DFT results

Q: What does transition-state theory on r2SCAN+rVV10 give for tetrakis(tert-butoxo)hafnium adsorbed on a full inhibitor layer of (dimethylamino)trimethylsilane (bound by SiMe3(NMe2) + H* → SiC3H9* + C2H7N; 2.8 per nm²), less one molecule per cell, on amorphous SiO2 with 4.1 OH per nm² (1.45 nm² cell, gas at 10 Pa) (remark: not checked against measurements; one patch of a glass that a learned potential made; the slab has a lower form; with estimated vibrations)?
A: The log10 of the equilibrium fractional coverage by the intact molecule, ignoring reactions (250 °C) is -8.7.

Task: estimate the transition-state theory on optB88-vdW//r2SCAN+rVV10 result for MoCl5 adsorbed on a full inhibitor layer of 1,2,4-triazole (bound by triazole + NH2* → C2H2N3* + NH3; 3.4 per nm²) on amorphous Si3N4 with 4.3 NH2 and 4.3 NH per nm² (1.16 nm² cell, gas at 10 Pa) (remark: not checked against measurements; one patch of a glass that a learned potential made; the slab has a lower form; with estimated vibrations).
Answer: log10 of the equilibrium fractional coverage by the intact molecule, ignoring reactions (400 °C) -3.6

Task: estimate the transition-state theory on optB88-vdW//r2SCAN+rVV10 result for MoOCl4 adsorbed on a full inhibitor layer of butanal (bound by butanal → C4H7O* + ½ H2; 4.0 per nm²) on bare W(110) slab (1.48 nm² cell, gas at 10 Pa) (remark: not checked against measurements; it binds more strongly between the inhibitors; rates may be too high at low temperature; the adsorbed precursor is ionized, so this holds only at about one per cell; with estimated vibrations).
Answer: log10 of the equilibrium fractional coverage by the intact molecule, ignoring reactions (400 °C) -3.6

Task: estimate the transition-state theory on rev-vdW-DF2//r2SCAN+rVV10 result for SiH4 adsorbed on Si0.5Ge0.5(100)-(2×1), with one Cl on each dimer atom (1.22 nm² cell, gas at 10 Pa) (remark: not checked against measurements; one random arrangement of the alloy).
Answer: log10 of the equilibrium fractional coverage by the intact molecule, ignoring reactions (250 °C) -8.2

Q: What does transition-state theory on HSE06-D3(BJ)//r2SCAN+rVV10 give for H2 adsorbed on a full inhibitor layer of acetic acid (bound by AcOH + OH* → C2H3O2* + H2O; 5.7 per nm²) on Co native oxide surface model: wurtzite CoO(0001), 5.7 OH/nm², all bridging (1.40 nm² cell, gas at 10 Pa) (remark: r2SCAN+rVV10 missed its lab check on layers' densities and losses)?
A: The log10 of the equilibrium fractional coverage by the intact molecule, ignoring reactions (250 °C) is -8.2.

Q: What does transition-state theory on optB88-vdW//r2SCAN+rVV10 give for SiH2I2 adsorbed on a full inhibitor layer of butanethiol (bound by BuSH → C4H9S* + ½ H2; 5.6 per nm²) on bare (100) face of TiN (1.78 nm² cell, gas at 10 Pa) (remark: not checked against measurements; the reference layer relaxed to a lower form; with estimated vibrations)?
A: The log10 of the equilibrium fractional coverage by the intact molecule, ignoring reactions (400 °C) is -10.9.

Q: What does transition-state theory on rev-vdW-DF2//r2SCAN+rVV10 give for bis(cyclopentadienyl)ruthenium adsorbed on bare Mo(110) slab (1.12 nm² cell, gas at 10 Pa) (remark: this method missed its lab check on desorption; crowded by its periodic images; the adsorbed molecule has a nearly broken bond)?
A: The log10 of the equilibrium fractional coverage by the intact molecule, ignoring reactions (250 °C) is 0.0.

Q: What does transition-state theory on r2SCAN+rVV10 give for tricarbonyl(trimethylenemethane)ruthenium adsorbed on a full inhibitor layer of butylphosphonic acid (bound by BuPO3H2 → PC4H10O3* + ½ H2; 5.4 per nm²) on bare Cu(111) slab (1.48 nm² cell, gas at 10 Pa) (remark: not checked against measurements; with estimated vibrations)?
A: The log10 of the equilibrium fractional coverage by the intact molecule, ignoring reactions (250 °C) is -10.8.

Q: What does transition-state theory on rev-vdW-DF2//r2SCAN+rVV10 give for MoCl5 adsorbed on bare (100) face of TiC (1.21 nm² cell, gas at 10 Pa) (remark: not checked against measurements)?
A: The log10 of the equilibrium fractional coverage by the intact molecule, ignoring reactions (250 °C) is 0.0.

Q: What does transition-state theory on r2SCAN+rVV10 give for MoCl5 adsorbed on a full inhibitor layer of dichlorodimethylsilane (bound by SiMe2Cl2 + H* → SiC2H6Cl* + HCl; 3.6 per nm²), less one molecule per cell, on a-Al2O3 with a surface OH coverage of 7.2 per nm² (1.11 nm² cell, gas at 10 Pa) (remark: not checked against measurements; one patch of a glass that a learned potential made; the slab has a lower form; with estimated vibrations)?
A: The log10 of the equilibrium fractional coverage by the intact molecule, ignoring reactions (400 °C) is -8.7.

Task: estimate the transition-state theory on rev-vdW-DF2//r2SCAN+rVV10 result for butylamine adsorbed on bare Ru(0001) slab (1.01 nm² cell, gas at 10 Pa) (remark: this method missed its lab check on desorption).
Answer: log10 of the equilibrium fractional coverage by the intact molecule, ignoring reactions (250 °C) 0.0

Task: estimate the transition-state theory on HSE06-D3(BJ)//r2SCAN+rVV10 result for MoCl5 adsorbed on a full inhibitor layer of bis(dimethylamino)dimethylsilane (bound by SiMe2(NMe2)2 + H* → SiC4H12N* + C2H7N; 3.1 per nm²), less one molecule per cell, on a-Ta2O5 with a surface OH coverage of 4.7 per nm² (1.27 nm² cell, gas at 10 Pa) (remark: not checked against measurements; one patch of a glass that a learned potential made; the adsorbed precursor is ionized, so this holds only at about one per cell; the slab has a lower form; with estimated vibrations).
Answer: log10 of the equilibrium fractional coverage by the intact molecule, ignoring reactions (400 °C) -6.4

Task: estimate the transition-state theory on optB88-vdW//r2SCAN+rVV10 result for tetrakis(dimethylamido)hafnium adsorbed on a full inhibitor layer of methanesulfonic acid (bound by MeSO3H + OH* → CH3SO3* + H2O; 4.2 per nm²) on amorphous HfO2 with 6.7 OH per nm² (1.19 nm² cell, gas at 10 Pa) (remark: not checked against measurements; one patch of a glass that a learned potential made; with estimated vibrations).
Answer: log10 of the equilibrium fractional coverage by the intact molecule, ignoring reactions (250 °C) -12.3

Q: What does transition-state theory on rev-vdW-DF2//r2SCAN+rVV10 give for H2 adsorbed on bare NiAl(110) (0.92 nm² cell, gas at 10 Pa) (remark: not checked against measurements)?
A: The log10 of the equilibrium fractional coverage by the intact molecule, ignoring reactions (250 °C) is -10.8.

Q: What does transition-state theory on optB88-vdW//r2SCAN+rVV10 give for MoO2Cl2 adsorbed on a full inhibitor layer of 3-hexyne (bound by hexyne → C6H9* + ½ H2; 3.0 per nm²), less one molecule per cell, on bare Pt(111) slab (1.67 nm² cell, gas at 10 Pa) (remark: not checked against measurements; with estimated vibrations)?
A: The log10 of the equilibrium fractional coverage by the intact molecule, ignoring reactions (400 °C) is -4.6.

Task: estimate the transition-state theory on rev-vdW-DF2//r2SCAN+rVV10 result for HfCl4 adsorbed on a full inhibitor layer of butylphosphonic acid (bound by BuPO3H2 + OH* → PC4H10O3* + H2O; 3.4 per nm²) on a-TiO2 with a surface OH coverage of 4.1 per nm² (1.46 nm² cell, gas at 10 Pa) (remark: not checked against measurements; one patch of a glass that a learned potential made; with estimated vibrations).
Answer: log10 of the equilibrium fractional coverage by the intact molecule, ignoring reactions (250 °C) -0.5

Q: What does transition-state theory on r2SCAN+rVV10 give for tricarbonyl(trimethylenemethane)ruthenium adsorbed on a full inhibitor layer of butylphosphonic acid (bound by BuPO3H2 + OH* → PC4H10O3* + H2O; 5.6 per nm²), less one molecule per cell, on Cu2O(100) with 5.6 bridging OH/nm² (model of native copper oxide) (1.43 nm² cell, gas at 10 Pa) (remark: not checked against measurements; the reference layer relaxed to a lower form; with estimated vibrations)?
A: The log10 of the equilibrium fractional coverage by the intact molecule, ignoring reactions (250 °C) is -8.4.